DFT results

Calculations on the aqueous cleavage of the Si-Cl bond of Si(OSiH3)3-Cl (a cluster model of SiO2 with leftover Cl) by HF (3 further explicit waters, etchant at 1 mol/L, direct path with no adduct) with ωB97M-V/SMD//B3LYP-D4 (remark: this method missed its lab check) yield a ΔG‡(25 °C, largest rise from reactants or any earlier minimum) of 50.9 kJ/mol, a per-bond log10 TST rate (rate in s⁻¹) for 1 M etchant at T = 25 °C of 3.9 and a log10 of the bimolecular Eyring rate constant per bond (L mol⁻¹ s⁻¹, 25 °C, dilute limit) of 3.9.
With PBE0-D3(BJ)/SMD//B3LYP-D4, we obtain for the cleavage of the Ge–Si bond by HF in water for the GeF3-SiH3 cluster model of SiGe (3 further explicit waters, etchant at 1 mol/L, associative path) (remark: this method missed its lab check; ωB97M-V's barriers for Ge and SiGe are far above those from measured etch rates) a ΔG‡(25 °C, largest rise from reactants or any earlier minimum) of 180.3 kJ/mol and a per-bond log10 TST rate (rate in s⁻¹) for 1 M etchant at T = 25 °C of -18.8.
With ωB97M-V/SMD//B3LYP-D4, we obtain for the attack of HF2⁻, accompanied by NH4⁺, that cleaves the Si–O bond of Si(OH)2F-OSiH3 (a molecular model of SiO2) in water (3 further explicit waters, etchant at 1 mol/L, its parts already together, associative path) (remark: this method missed its lab check) a ΔG‡(25 °C, largest rise from reactants or any earlier minimum) of 41.2 kJ/mol and a log₁₀(k_TST/s⁻¹) per bond (25 °C, [preassociated etchant] = 1 M) of 5.6.
With ωB97M-V/C-PCM//B3LYP-D4, we obtain for H2PO4⁻-assisted hydrolysis of the Si–N bond in Si(NHSiH3)2F-NHSiH3 (a silicon nitride cluster model) in aqueous solution (3 further explicit waters, etchant at 1 mol/L, an alternative to the lowest path found, associative path) (remark: this method missed its lab check; ωB97M-V's Si-N barriers are far below those from measured etch rates) a ΔG‡(25 °C, largest rise from reactants or any earlier minimum) of 57.2 kJ/mol.
Calculations on Si-Si bond cleavage in SiH2F-SiH3 (a cluster model of silicon) by HF2⁻ in aqueous solution (3 further explicit waters, etchant at 1 mol/L, associative path) with LC-ωPBE-D3(BJ)/SMD//B3LYP-D4 (remark: this method missed its lab check) yield a ΔG‡(25 °C, largest rise from reactants or any earlier minimum) of 85.6 kJ/mol and a per-bond log10 TST rate (rate in s⁻¹) for 1 M etchant at T = 25 °C of -2.2.
Calculations on the aqueous cleavage of the Si-Si bond of Si(SiH3)2(OH)-SiH3 (a cluster model of silicon) by F⁻ (1 further explicit water, etchant at 1 mol/L, associative path) with ωB97M-V/SMD//B3LYP-D4 (remark: this method missed its lab check; B3LYP-D4 and ωB97M-V disagree, so the saddle may be misplaced; with so few waters the separated reactants lie too high, so the etchant seems too reactive) yield a ΔG‡(25 °C, largest rise from reactants or any earlier minimum) of 30.4 kJ/mol, a per-bond log10 TST rate (rate in s⁻¹) for 1 M etchant at T = 25 °C of 7.5 and a log10 of the bimolecular Eyring rate constant per bond (L mol⁻¹ s⁻¹, 25 °C, dilute limit) of 9.4.
With ωB97M-V/SMD//B3LYP-D4, we obtain for Ge-O bond cleavage in Ge(OH)3-OH by H3PO4 in aqueous solution (3 further explicit waters, etchant at 1 mol/L, associative path) (remark: this method missed its lab check) a ΔG‡(25 °C, largest rise from reactants or any earlier minimum) of 38.7 kJ/mol, a per-bond log10 TST rate (rate in s⁻¹) for 1 M etchant at T = 25 °C of 6.0 and a log10 of the bimolecular Eyring rate constant per bond (L mol⁻¹ s⁻¹, 25 °C, dilute limit) of 6.0.
Calculations on the aqueous cleavage of the Si-O bond of Si(OH)F2-OSiH3 (a cluster model of SiO2) by water (helped by NH4⁺) (3 further explicit waters, etchant at 1 mol/L, associative path) with LC-ωPBE-D3(BJ)/SMD//B3LYP-D4 (remark: this method missed its lab check) yield a ΔG‡(25 °C, largest rise from reactants or any earlier minimum) of 50.7 kJ/mol and a per-bond log10 TST rate (rate in s⁻¹) for 1 M etchant at T = 25 °C of 3.9.
Calculations on the Si–N scission of a water-solvated silicon nitride cluster (Si(NH2)3-NHSiF3) by HF in combination with the H3O⁺ cation (3 further explicit waters, etchant at 1 mol/L, its parts already together, associative path) with LC-ωPBE-D3(BJ)/SMD//B3LYP-D4 (remark: this method missed its lab check; probably overstates the barrier, as another protonated group would leave first; ωB97M-V's Si-N barriers are far below those from measured etch rates) yield a ΔG‡(25 °C, largest rise from reactants or any earlier minimum) of 86.1 kJ/mol and a log₁₀(k_TST/s⁻¹) per bond (25 °C, [preassociated etchant] = 1 M) of -2.3.
With ωB97M-V/C-PCM//B3LYP-D4, we obtain for the aqueous cleavage of the B-O bond of [B(OH)3-OSiH3]⁻ (a cluster model of borosilicate glass) by F⁻ (3 further explicit waters, etchant at 1 mol/L, dissociative path) (remark: this method missed its lab check; continuum solvation is poor at so high a charge) a ΔG‡(25 °C, largest rise from reactants or any earlier minimum) of 54.6 kJ/mol and a per-bond log10 TST rate (rate in s⁻¹) for 1 M etchant at T = 25 °C of 3.2.
With PBE0-D3(BJ)/SMD//B3LYP-D4, we obtain for the aqueous cleavage of the Si-H bond of Si(GeH3)(SiH3)(OH)-H (a cluster model of SiGe) by HF2⁻ (3 further explicit waters, etchant at 1 mol/L, associative path) (remark: this method missed its lab check) a ΔG‡(25 °C, largest rise from reactants or any earlier minimum) of 52.9 kJ/mol and a per-bond log10 TST rate (rate in s⁻¹) for 1 M etchant at T = 25 °C of 3.5.
Calculations on the aqueous cleavage of the Si-O bond of SiF2-O in the ring SiF2O(SiH2O)3 (a cluster model of SiO2) by HF (3 further explicit waters, etchant at 1 mol/L, associative path) with r2SCAN-D4/SMD//B3LYP-D4 (remark: this method missed its lab check) yield a ΔG‡(25 °C, largest rise from reactants or any earlier minimum) of 39.8 kJ/mol and a per-bond log10 TST rate (rate in s⁻¹) for 1 M etchant at T = 25 °C of 5.8.
Calculations on the aqueous cleavage of the Si-O bond of Si(OSi(OH)3)2(OH)-OSi(OH)3 (a cluster model of SiO2) by HF2⁻ (3 further explicit waters, etchant at 1 mol/L, an alternative to the lowest path found, associative path) with LC-ωPBE-D3(BJ)/SMD//B3LYP-D4 (remark: this method missed its lab check) yield a ΔG‡(25 °C, largest rise from reactants or any earlier minimum) of 56.7 kJ/mol.
Calculations on the aqueous Si(OH)2F-CH2SiH3 + HF reaction (Si-C cleavage, SiC or SiCO cluster model) (3 further explicit waters, etchant at 1 mol/L, direct path with no adduct) with ωB97M-V/SMD//B3LYP-D4 (remark: this method missed its lab check) yield a ΔG‡(25 °C, largest rise from reactants or any earlier minimum) of 152.7 kJ/mol, a per-bond log10 TST rate (rate in s⁻¹) for 1 M etchant at T = 25 °C of -14.0 and a log10 of the bimolecular Eyring rate constant per bond (L mol⁻¹ s⁻¹, 25 °C, dilute limit) of -14.0.
Calculations on the cleavage of the Ge–O bond by aqueous F⁻ in the GeH2(SiH3)-OH cluster model of SiGe (3 further explicit waters, etchant at 1 mol/L, an alternative to the lowest path found, associative path) with DLPNO-CCSD(T)/CBS//B3LYP-D4 plus ωB97M-V/SMD solvation (remark: this method missed its lab check; rough, as a constrained structure stands in for a saddle) yield a ΔG‡(25 °C, largest rise from reactants or any earlier minimum) of 94.6 kJ/mol.
With r2SCAN-D4/SMD//B3LYP-D4, we obtain for OH⁻-induced Ge–Ge cleavage of GeH2(OH)-GeH3 in water (cluster model for Ge) (3 further explicit waters, etchant at 1 mol/L, associative path) (remark: this method missed its lab check; ωB97M-V's barriers for Ge and SiGe are far above those from measured etch rates) a ΔG‡(25 °C, largest rise from reactants or any earlier minimum) of 69.7 kJ/mol and a per-bond log10 TST rate (rate in s⁻¹) for 1 M etchant at T = 25 °C of 0.6.